Computed values

PET-MAD-S 1.6 (machine-learned potential) predicts that RhTi4Al5 in P4/mmm, #123 has a heat of formation of -0.59 eV atom⁻¹.

DFT (PBEsol) predicts that Ba2ScBiPb2O9 in Cmmm has a heat of formation of -1.92 eV atom⁻¹.